First-principles data

* Hg2Zn3S3Te2 in R3m: B3LYP calculated minimum direct band gap 0.912 eV
* cubic perovskite KTaO<sub>3</sub>: HSE06 hybrid DFT ν (Hill average) 0.234, longitudinal sound speed in the polycrystalline material 7.495 km s⁻¹, polycrystalline shear wave velocity 4.415 km s⁻¹, Debye temperature Θ<sub>D</sub> from the average sound velocity 624.8 K [experiment: Poisson's ratio = 0.27, Debye temperature = 594 K (cubic perovskite, from elastic constants)]
* Sc<sub>3</sub>RuIr<sub>2</sub>Al<sub>3</sub> in P-62m, lattice parameters set to Sc<sub>3</sub>RuIr<sub>2</sub>Ga<sub>3</sub> values: DFT (PBEsol) (remark: doubtful) DOS within ~0.2 eV of E<sub>F</sub> 0.776 states/eV per atom
* C<sub>6</sub>H<sub>6</sub>N<sub>2</sub>O<sub>2</sub>Te in P-1: r²SCAN+D4+SOC effective mass of electrons 2.19 m_0
* ordered Zr<sub>0.75</sub>Ti<sub>0.25</sub>S<sub>2</sub> in R-3m, at p = 4 GPa: HSE06+D3 lattice parameter a 7.089 Å, unit cell dimension c 16.91 Å, density 3.914 g/cm³, average distance from each atom to its closest neighbor 2.460 Å, minimum first-shell distance around Zr 2.515 Å, d<sub>max</sub> from Zr to its first coordination shell 2.529 Å
* In<sub>2</sub>Al<sub>4</sub>N<sub>5</sub>Sb in P3m1: r2SCAN meta-GGA density 4.935 g/cm³, average distance from each atom to its closest neighbor 1.992 Å, lattice parameter a 3.235 Å, unit cell dimension c 19.66 Å, average distance from the Sb site to its 4 nearest neighbors 3.141 Å
* In<sub>7</sub>NP<sub>6</sub> in R3m: r2SCAN meta-GGA lattice parameter a 4.091 Å, unit cell dimension c 70.18 Å, density 4.915 g/cm³, average distance from each atom to its closest neighbor 2.469 Å
* BeMg<sub>4</sub>Te<sub>5</sub> in I-4: DFT (PBEsol) (remark: without LO-TO splitting) ω<sub>max</sub>(Γ) 421 cm⁻¹
* FeC<sub>6</sub>Si<sub>2</sub>N<sub>6</sub> in P-3m1: r²SCAN+rVV10 softest optical mode frequency at q = 0 (negative if unstable) 78.47 cm⁻¹
* CeFeGe<sub>2</sub> in Cmcm: r2SCAN meta-GGA average volume per atom 18.2 A^3/atom
* Ba<sub>2</sub>Ag<sub>4</sub>Sn<sub>3</sub>P in P-4m2: r2SCAN meta-GGA formation energy per atom -0.37 eV per atom
* VTe in Cmcm, under uniaxial strain of +2.4% in the [100] direction, other dimensions fixed: HSE06 hybrid DFT calculated energy band gap 0.36 eV